First-principles data

crystal, symmetry, functional, remark, bulk modulus B [GPa]
In3Al2P4As, R3m, GFN1-xTB (tight binding), -, 67
Ag2CdSiTe4, I-42m, PET-OMAD-S (machine-learned potential), -, 45
Ba-Sr-Zn compound Ba2SrZn, P4mm, DFT-PBEsol, -, 14
Zr2SnPtS8 (zirconium tin platinum sulfide), P3m1, rVV10, -, 42
K2Na2SeTe, P4mm, PET-OMAD-S (machine-learned potential), -, 18
Sr2Pt2Sn, Immm, PET-OMat-S (machine-learned potential), -, 63
Hg3Mg4Se7 (mercury magnesium selenide), R3, PET-OMat-S (machine-learned potential), -, 44
MgAg2SiSe4, I-42m, DFT-PBEsol, -, 57
Ba2RuRhSi2 (barium ruthenium rhodium silicide), P-4m2, hybrid DFT (HSE06), doubtful: it relaxed to a cell whose proportions differ from the given one's by over 8%, 31
V4InZnC2, P-6m2, DFT-PBEsol, -, 173
Ca2ZnO3 (calcium zinc oxide), P2_1/m, rigid-ion Morse (force field), -, 127
Sr2Zn3Ge (strontium zinc germanide), Pmm2, DFT-PBEsol, -, 45
BiCuO2, P63/mmc, DFT-PBEsol, -, 107
TlMgScCl6 (thallium magnesium scandium chloride), P312, hybrid DFT (HSE06), -, 18
CaInAlGe2 (calcium indium aluminum germanide), P3m1, PET-OMAD-S (machine-learned potential), -, 52
Mg2CuAgSb2, P-4m2, DFT-PBEsol, -, 71